Simulation summary

r2SCAN predicts that slip by 1/6[11-2] on (111) in CdTe (F-43m) (in the glide set, with 2×10²⁰ free holes per cm³) (remark: not checked against measurements) has a γus (normal relaxation only) of 470 mJ/m², a position of the unstable stacking fault as a fraction of the slip vector (normal relaxation only) of 0.5, a maximum restoring stress, relaxation along the plane normal only of 5.93 GPa and a generalized stacking fault energy (GSFE) at the end of the slip path, relaxed only normal to the fault plane of 8.9 mJ/m².

PBEsol on r²SCAN geometries gives slip by 1/2[110] on (001) in TiN (Fm-3m) (remark: not checked against measurements) a γus (normal relaxation only) of 2520 mJ/m².